Calculated properties

Task: estimate the r²SCAN result for Pt migration by the vacancy mechanism in ZrSi2 in Cmcm (on Zr's site, paired with a vacancy of Zr, axes c < a < b) (remark: this method missed its lab check).
Answer: Q at fixed vacancy concentration 3.34 eV

Task: estimate the optB86b-vdW on r²SCAN geometries result for vacancy-mediated migration of Sn in Ti₂AlC in P6₃/mmc (occupying the Al lattice site, associated with a missing Al atom) (remark: the same calculation in r2SCAN missed its lab check).
Answer: Q at fixed vacancy concentration 0.68 eV

Task: estimate the r²SCAN result for vacancy-mediated migration of Pt in AuAl₂ in Fm-3m (initial configuration Pt on Al site plus V(Al), ground-state pair has Pt shifted to the Au site) (remark: this method missed its lab check).
Answer: Q at fixed vacancy concentration 0.61 eV

Q: What does r²SCAN give for Cu migration by the vacancy mechanism in RhSi in Pnma (on Rh's site, paired with a vacancy of Rh, axes b < a < c) (remark: this method missed its lab check; an upper bound)?
A: The Q at fixed vacancy concentration is 2.63 eV.

Task: estimate the RPBE on r²SCAN geometries result for vacancy-mediated migration of Sc in Ru₂Al₃ in I4/mmm (occupying the Ru lattice site, associated with a missing Ru atom) (remark: the same calculation in r2SCAN missed its lab check; a structure wasn't relaxed in its final electronic state; an upper bound).
Answer: Q at fixed vacancy concentration 2.48 eV

Task: estimate the RPBE on r²SCAN geometries result for vacancy-mediated migration of Ge in HfC in Fm-3m (occupying the Hf lattice site, associated with a missing Hf atom) (remark: the same calculation in r2SCAN missed its lab check).
Answer: Q at fixed vacancy concentration 2.97 eV

Q: What does optB86b-vdW on r²SCAN geometries give for Sb migration by the vacancy mechanism in Ni2Al3 in P-3m1 (on Al's site, paired with a vacancy of Al) (remark: the same calculation in r2SCAN missed its lab check; an upper bound)?
A: The Q at fixed vacancy concentration is 0.48 eV.

Q: What does r²SCAN give for vacancy-mediated migration of Ti in WC in P-6m2 (occupying the W lattice site, associated with a missing W atom) (remark: this method missed its lab check; may not be converged with the cell's size)?
A: The Q at fixed vacancy concentration is 3.46 eV.